formula  space group  method  mean atomic volume [Å³/atom]
Ca2CrNbO6  P2_1/c  r2SCAN+U  11.5
Y2AlTeSeBr3Cl2  C2/c  DFT (r2SCAN)  34.2
MgAgP  F-43m  DFT (r2SCAN)  18.9
BaTaO3  Pm-3m  DFT (PBEsol)  13.5